Computed values

BaPtSb (space group P-6m2), (11-20) surface, 4.5 Å film | SevenNet-l3i5 (machine-learned potential) | surface energy σ 0.4 J/m²
SrFCl (11-20) (space group P63/mmc), 8.2 Å film | SevenNet-0 (machine-learned potential) | surface energy σ 0.5 J/m²
ordered AlP0.25As0.5Sb0.25 (010) (space group Cm), 8.1 Å film | optB88-vdW | surface energy σ 0.8 J/m²
α-nickel monosulfide (10-10) (space group P63/mmc), 9.0 Å film | PBE | surface energy σ 0.4 J/m²
galena (lead(II) sulfide) (space group Fm-3m), (001) face, 14.8 Å film | PET-OMat-S (machine-learned potential) | surface energy σ 0.2 J/m²
Mo5As4 (110) (space group I4/m), 20.3 Å film | PBE (remark: doubtful: it includes the strain energy of another functional's geometry) | surface energy σ 1.0 J/m²
ZrO2 (space group P42/nmc), (100) surface, 7.2 Å film | rigid-ion Morse (force field) (remark: doubtful) | surface energy σ 2.4 J/m² [lab value: ZrO2 (tetragonal, P42/nmc): mean surface energy 0.9 J/m² (nanostructure, surface enthalpy, nanocrystalline samples, area from XRD crystallite size, oxide melt solution calorimetry)]
hafnium orthosilicate (HfSiO4) (space group P63mc), (10-10) face, 5.1 Å film | revTPSS | surface energy σ 0.4 J/m²
BaAgO2 (001) (space group Cmcm), 4.4 Å film | PBE | surface energy σ 0.6 J/m²
PtNiTe2 (11-20) (space group R3m), 7.8 Å film | PBEsol | surface energy σ 0.8 J/m²
VMoN2 (11-20) (space group P63/mmc), 5.6 Å film | r2SCAN | surface energy σ 2.7 J/m²
nickel(II) tungstate (NiWO4) (space group P2/c), (001) face, 7.3 Å film | PBE+U (remark: doubtful: it includes the strain energy of another functional's geometry) | surface energy σ 1.3 J/m²
silicon carbide (SiC) (space group R3m), (11-20) face, 7.7 Å film | r2SCAN | surface energy σ 3.0 J/m² [lab value: SiC (hexagonal, P63mc): mean surface energy 3 J/m²]
AuCu3 (11-20) (space group R-3m), 8.1 Å film | PBE (remark: doubtful: it includes the strain energy of another functional's geometry) | surface energy σ 1.4 J/m²
Sc3AlN4 (space group C2/m), (010) surface, 6.2 Å film | PBE | surface energy σ 2.3 J/m²
LaSH (space group P4/nmm), (100) surface, 8.1 Å film | r²SCAN+SOC (remark: doubtful: it includes the strain energy of another functional's geometry) | surface energy σ 1.0 J/m²
ordered Sn0.5Ge0.5O2 (010) (space group P21/c), 9.3 Å film | revPBE | surface energy σ 0.7 J/m²
Fe3Co2 (space group R-3m), (0001) surface, 12.3 Å film | PBEsol (remark: doubtful: it includes the strain energy of another functional's geometry) | surface energy σ 2.9 J/m²
L10 NiCu (110), 6.9 Å film | PET-OMat-S (machine-learned potential) | surface energy σ 2.0 J/m²
In2GaSb2As (010) (space group Cm), 6.7 Å film | r2SCAN (remark: doubtful: it includes the strain energy of another functional's geometry) | surface energy σ 0.5 J/m²
ordered SrHf0.5Ti0.5O3 (100) (space group I4/m), 8.5 Å film | PBE | surface energy σ 1.0 J/m²
B1 cadmium(II) oxide (110), 10.1 Å film | PBE | surface energy σ 1.1 J/m² [lab value: CdO (Fm-3m): mean surface energy 0.5 J/m² (rough surface enthalpy from heat of dissolution of powder, heat of solution calorimetry)]
MnFeB8 (space group P2/m), (110) surface, 5.0 Å film | r2SCAN (remark: doubtful: it includes the strain energy of another functional's geometry) | surface energy σ 1.9 J/m²
lithia (Li2O) (space group Fm-3m), (111) face, 8.0 Å film | r2SCAN (remark: doubtful: it includes the strain energy of another functional's geometry) | surface energy σ 0.7 J/m²